Calculated properties

According to GGA-PBE, Fe2Co2PdPtNi2 [#160] ((1,1) superlattice) has a density ρ of 10.68 g/cc, an average nearest-neighbour interatomic distance of 2.525 Å, a cell length a of 2.640 Å, a c-axis lattice parameter of 50.12 Å, a mean Pt–neighbor distance (12 nearest neighbors) of 2.661 Å and a mean Pd–neighbor distance (12 nearest neighbors) of 2.654 Å.